r²SCAN+SOC run on L21 YAu2In finished: calculated band gap = 0.00 eV
PBEsol+DMFT run on Sc3Ir2Co (space group P-3m1), (10-10) surface, 7.7 Å film finished: calculated band gap = 0.00 eV